Computed values

Within r²SCAN, the (0 0 1) surface of Sn₂PtRuNb₂ (I-42d) (RuPt termination above Nb₂Sn₂, from the bulk band edges) is found to have a valence band maximum below the vacuum level of 4.57 eV.